DFT results

r2SCAN+rVV10 predicts that SrS(100) with a BaZnOS(010) overlayer has a separation work of 0.363 J/m^2, a d_min (film–substrate) of 3.12 Å and an interface dipole barrier of 0.398 eV.
r2SCAN+rVV10 gives RhSi(111) with a Hf(0001) overlayer, fit 2 a separation work of 4.97 J/m^2, a d_min (film–substrate) of 2.68 Å and a contact potential difference (CPD) of -0.111 eV.
r2SCAN+rVV10 gives YF3(111) with a CdTe(110) overlayer a separation work of 0.490 J/m^2, a d_min (film–substrate) of 2.40 Å and an interface dipole barrier of -0.0482 eV.
r2SCAN+rVV10 gives Ag2SO4(011) with a Ge(110) overlayer a separation work of 1.15 J/m^2, a d_min (film–substrate) of 1.95 Å and an interface dipole barrier of 0.420 eV.
r2SCAN+rVV10 predicts that cubic CdSe(110) with a Sr(0001) overlayer (remark: this method failed a lab check: work of separation) has a separation work of 1.53 J/m^2.
r2SCAN+rVV10 predicts that Sb2Te(0001) with a PtCoO2(0001) overlayer has a separation work of 3.40 J/m^2, a d_min (film–substrate) of 2.49 Å and a contact potential difference (CPD) of 0.887 eV.
r2SCAN+rVV10 gives Fm-3m Ag(110) on P21/c NdCuS2(001) (remark: this method failed a lab check: work of separation) a separation work of 0.988 J/m^2.
r2SCAN+rVV10 gives P-6m2 MoP(0001) on Fm-3m SrF2(111) (remark: this method failed a lab check: work of separation) a separation work of 0.680 J/m^2.
r2SCAN+rVV10 predicts that Au(001) bonded to fluorite-type CaF2(110) (remark: this method failed a lab check: a work of adhesion's change between two substrates) has an ideal work of separation (W_sep) of 0.500 J/m^2, an effective work of adhesion min(W_sep, 2γ_metal) of 0.499 J/m^2 and a wetting angle of 130 degrees.
r2SCAN+rVV10 predicts that SrMg2As2(0001) with a Cu2HgSiSe4(010) overlayer, fit 2 has a separation work of 0.657 J/m^2, a d_min (film–substrate) of 2.23 Å and an interface dipole barrier of 0.548 eV.
r2SCAN+rVV10 predicts that LaVO4(001) with a hexagonal CdS(11-20) overlayer has a separation work of 0.631 J/m^2, a d_min (film–substrate) of 2.26 Å and an interface dipole barrier of 0.316 eV.
r2SCAN+rVV10 gives Zr3Al3C5(0001) with a Na(111) overlayer a separation work of 1.21 J/m^2, a d_min (film–substrate) of 2.74 Å and a contact potential difference (CPD) of -1.82 eV.
r2SCAN+rVV10 gives HfTe3(001) with a LaZn(100) overlayer a separation work of 2.03 J/m^2, a d_min (film–substrate) of 3.03 Å and a contact potential difference (CPD) of -2.00 eV.
r2SCAN+rVV10 gives Fm-3m CaF2(110) on P-4m2 Si3Ge(112) [diamond structure (110)] a separation work of 0.881 J/m^2, a d_min (film–substrate) of 1.78 Å and an interface dipole barrier of -3.29 eV.
r2SCAN+rVV10 predicts that F-43m GaN(100) on I4/mmm K2HgO2(001) has a separation work of 1.28 J/m^2, a d_min (film–substrate) of 1.93 Å and an interface dipole barrier of 3.18 eV.
r2SCAN+rVV10 gives Fm-3m ScN(100) on Immm Na2PtO2(010) a separation work of 1.49 J/m^2, a d_min (film–substrate) of 2.31 Å and an interface dipole barrier of 0.531 eV.
r2SCAN+rVV10 predicts that Mo5Ge3(110) with an In(110) overlayer has a separation work of 2.33 J/m^2, a d_min (film–substrate) of 2.80 Å and a contact potential difference (CPD) of -0.351 eV.
r2SCAN+rVV10 predicts that DyCl3(021) with a TiS2(0001) overlayer has a separation work of 0.126 J/m^2, a d_min (film–substrate) of 3.21 Å and an interface dipole barrier of 0.138 eV.
r2SCAN+rVV10 gives NaTlO2(10-14) with a SnO2(110) overlayer a separation work of 1.74 J/m^2, a d_min (film–substrate) of 2.05 Å and an interface dipole barrier of 2.27 eV.
r2SCAN+rVV10 gives MgAl2O4(110) with a cubic SrZrO3(110) overlayer a separation work of 2.82 J/m^2, a d_min (film–substrate) of 1.80 Å and an interface dipole barrier of -0.254 eV.
r2SCAN+rVV10 gives cubic La2O3(110) with an InP(110) overlayer a separation work of 1.24 J/m^2, a d_min (film–substrate) of 2.14 Å and an interface dipole barrier of 2.89 eV.
r2SCAN+rVV10 predicts that ZnSe(110) with an AlInP2(100) [zincblende (110)] overlayer has a separation work of 1.66 J/m^2, a d_min (film–substrate) of 2.31 Å and an interface dipole barrier of 0.135 eV.
r2SCAN+rVV10 predicts that AlSb(100) with a TiNiSn(110) overlayer, fit 2 has a separation work of 1.93 J/m^2, a d_min (film–substrate) of 2.31 Å and an interface dipole barrier of -0.338 eV.
r2SCAN+rVV10 predicts that NiB(111) with a MoP2(010) overlayer has a separation work of 1.79 J/m^2, a d_min (film–substrate) of 2.08 Å and a contact potential difference (CPD) of -0.380 eV.